First-principles data

CHOH on Al-terminated D0₂₃-ZrAl₃(110); optB88-vdW//rev-vdW-DF2 (remark: the same calculation in rev-vdW-DF2 missed its lab check); energy of formation from CH₄(g), H₂O(g) and H₂(g): 1.53 eV
CCO adsorbate on Ir(100); optB88-vdW//rev-vdW-DF2 (remark: the same calculation in rev-vdW-DF2 missed its lab check); energy of formation from CH₄(g), H₂O(g) and H₂(g): 2.38 eV
AlI₄* on Al/Cu-terminated η2-CuAl(001), Miller indices in the b < c < a setting; rev-vdW-DF2 (remark: this method missed its lab check; some starts fell apart, so it may be short-lived); energy of formation from Al(s), HI(g) and H₂(g): -7.04 eV
ring species C(CH)CHCHCHCH adsorbed on HfSi(210) with Si as the outermost layer (b axis shortest, a axis longest); RPBE//rev-vdW-DF2 (remark: the same calculation in rev-vdW-DF2 missed its lab check); formation energy referenced to gas-phase CH₄ and H₂: 8.00 eV
CHCC adsorbed on Rh(100); RPBE//rev-vdW-DF2 (remark: the same calculation in rev-vdW-DF2 missed its lab check); formation energy referenced to gas-phase CH₄ and H₂: 4.89 eV
interstitial H near the interface of Hf0.5Zr0.5O2/SiO2 on Si(001), 2.3 Å into the amorphous Hf0.5Zr0.5O2 from interface 2, the first interface of SiO2 with Hf0.5Zr0.5O2, bonded to 1 O at charge +1, bonded to 2 Hf at charge -1, Fermi level at the VBM of Si, against H2 molecules; HSE06 (remark: one site in one model; includes a wider rearrangement of the stack; the H stays a proton, with its electrons on the stack's own atoms; not checked against measurements); formation energy, charge state 0: 0.67 eV
near-interface V_O, amorphous Al₂O₃ on 1L WSe₂, 1.7 Å into the amorphous Al2O3 from interface 1, at a site bonded to 3 Al, Fermi level at the VBM of monolayer WSe2, against O2 molecules; HSE06+D3(BJ) (remark: one site in one model; not converged with the cell's size; a lower structure may be missing; not checked against measurements); formation energy, charge state +2: 5.13 eV
O interstitial at the SiO₂/Si₀.₅Ge₀.₅(001) interface (Si₀.₅Ge₀.₅ strained to Si), 2.4 Å into the amorphous SiO2 from interface 1, bonded to 2 Si at charge 0, bonded to 2 Si at charge -2, Fermi level at the VBM of Si0.5Ge0.5, against O2 molecules; HSE06 (remark: one site in one model; the defect moves or rebonds away from this site; its depth differs with its charge; not checked against measurements); formation energy, charge state -1: 1.22 eV
COOH adsorbed on the Ru(10-15) surface precovered with 8.9 × 10^14 CO/cm², 1.35 nm² cell; r2SCAN+rVV10//rev-vdW-DF2 (remark: the same calculation in rev-vdW-DF2 missed its lab check on clean surfaces; the layer rearranges into a higher form than its reference, and a lower one may exist; the search may have missed a lower arrangement of the layer); energy of formation from H₂O(g), CH₄(g) and H₂(g): 1.36 eV; ΔE_ads relative to the clean surface (positive = weaker adsorption): 0.49 eV
HfHCpN adsorbed on Hf/N-terminated HfN(100); optB88-vdW//rev-vdW-DF2 (remark: the same calculation in rev-vdW-DF2 missed its lab check); ΔE_form (ref. Hf(s), CH₄(g), NH₃(g), H₂(g)): 2.31 eV
O interstitial near the amorphous Al₂O₃/amorphous InGaZnO₄ interface, 2.3 Å into the amorphous Al2O3 from interface 1, bonded to 1 Al + 1 In + 1 O at charge +1, bonded to 2 Al + 1 In at charge -2, Fermi level at the VBM of amorphous InGaZnO4, against O2 molecules; HSE06 (remark: one site in one model; includes a wider rearrangement of the stack; the defect moves or rebonds away from this site; not converged with the cell's size; its depth differs with its charge; not checked against measurements); formation energy, charge state -2: 4.20 eV
O(ads) on Mo(321) precovered with C5H5 at 2.4 groups/nm², 1.67 nm² cell; optB88-vdW//rev-vdW-DF2 (remark: the same calculation in rev-vdW-DF2 missed its lab check on clean surfaces; the layer has a lower arrangement that the search missed); formation energy referenced to gas-phase H₂O and H₂: -1.82 eV
O interstitial near the amorphous Al₂O₃/amorphous SiO₂ interface, 0.7 Å into the amorphous SiO2 from interface 2, bonded to 1 Al + 1 Si at charge +1, bonded to 1 Al + 1 Si at charge -2, Fermi level at the VBM of amorphous Al2O3, against O2 molecules; HSE06 (remark: one site in one model; the defect moves or rebonds away from this site; its depth differs with its charge; not checked against measurements); formation energy, charge state -1: 3.08 eV; formation energy, charge state -2: 5.20 eV
adsorbed SiH₂Cl on Si-terminated Mo₃Si(110) carrying 14.8 pre-adsorbed F per nm², 1.35 nm² cell; rev-vdW-DF2 (remark: this method missed its lab check on clean surfaces; the surface itself rearranges; the layer rearranges into a lower form than its reference; the layer has a lower arrangement that the search missed; may include a further rebuilding of the surface); energy of formation from SiH₄(g), HCl(g) and H₂(g): -0.65 eV; ΔE_ads relative to the clean surface (positive = weaker adsorption): 1.33 eV
NbSi₂ (space group #180), neutral V_Si, rich limits set by the pure elements or spontaneous vacancies, ignoring other compounds; RPBE on r2SCAN geometries (remark: not checked against measurements); formation energy under Nb-rich conditions: 1.50 eV; formation energy under Si-rich conditions: 2.29 eV
O interstitial near the amorphous HfO₂/amorphous Al₂O₃ interface, 1.9 Å into the amorphous Al2O3 from interface 1, bonded to 1 Al + 2 Hf at charge +2, bonded to 2 Al + 1 Hf at charge -2, Fermi level at the VBM of amorphous HfO2, against O2 molecules; HSE06 (remark: one site in one model; the defect moves or rebonds away from this site; its depth differs with its charge; not checked against measurements); formation energy, charge state -1: 3.46 eV
self-trapped holes (a peroxide at charge +2) in amorphous In-Zn oxide (In:Zn = 5:1), mean over sites at the top of the valence band, Fermi level at the conduction band minimum, against the perfect film; DD-PBE0 (remark: a learned potential made the glass; not checked against measurements, and a related check on crystals missed); formation energy of the defect in the +2 charge state: 2.40 eV
N vacancy near the interface of SiO2 on Si3N4 (model 2), 4.9 Å into the amorphous Si3N4 from interface 2, at a site bonded to 3 Si, Fermi level at the VBM of amorphous Si3N4, against N2 molecules; HISS (remark: one site in one model; its rebonding leaves an atom further out short of a bond; not checked against measurements); formation energy, charge state +3: -2.45 eV
a Ga vacancy near the interface of Al2O3 on Ga-terminated GaAs(001), 6.1 Å into the GaAs from interface 1, the upper cation-terminated (001) face of GaAs against Al2O3, at a site bonded to 4 As, Fermi level at the VBM of GaAs, against α-Ga; HISS (remark: one site in one model; the defect moves or rebonds away from this site; not converged with the cell's size; a hybrid's energy for a metal is a doubtful reference; not checked against measurements); formation energy, charge state +1: 3.48 eV
NH/NiAl(110) adsorption system (Al/Ni-terminated, 7.5 Al(CH₃)/nm² preadsorbed), 0.94 nm² cell; rev-vdW-DF2 (remark: this method missed its lab check on clean surfaces; an adsorbed state may be short-lived); formation energy referenced to gas-phase NH₃ and H₂: 0.30 eV; ΔE_ads relative to the clean surface (positive = weaker adsorption): 0.61 eV
O at an interstitial site in amorphous Ga-Zn oxide (Ga:Zn = 1:1 at. ratio), at a site where it rests at charge 0 as a peroxide ion, with O bonded to Ga at 1.92 Å, Ga at 1.93 Å, and O bonded to Zn at 2.04 Å, Zn at 2.13 Å, Fermi level at the conduction band minimum, against ½O2; HISS (remark: a learned potential made the glass; not checked against measurements, and a related check on crystals missed; one site in one model; may include the glass's own relaxation); formation energy of the defect in the 0 charge state: 1.09 eV
SiO₂/GaN(1-100) interface with a nearby oxygen vacancy, 0.7 Å into the amorphous SiO2 from interface 1, at a site bonded to 1 Ga + 1 Si, Fermi level at the VBM of GaN, against O2 molecules; HSE06 (remark: one site in one model; not checked against measurements); formation energy, charge state +2: 2.42 eV; formation energy, charge state +1: 2.74 eV; formation energy, charge state 0: 3.94 eV
substitutional Cl on the O site in amorphous In-Zn-O (In:Zn = 1:5), mean over sites, Fermi level at the conduction band minimum, against ½Cl2 and ½O2; HSE06 (remark: a learned potential made the glass; not checked against measurements; some sites trap no further electrons); formation energy of the defect in the +1 charge state: 1.08 eV
interstitial H atom close to the interface between SiO₂ and Si(001) (model no. 2), 0.1 Å into the Si from interface 1, bonded to 2 Si at charge +1, bonded to 1 Si at charge -1, Fermi level at the VBM of Si, against H2 molecules; HISS (remark: one site in one model; includes a wider rearrangement of the stack; its rebonding leaves an atom further out short of a bond; not checked against measurements); formation energy, charge state 0: 1.31 eV; formation energy, charge state -1: 2.30 eV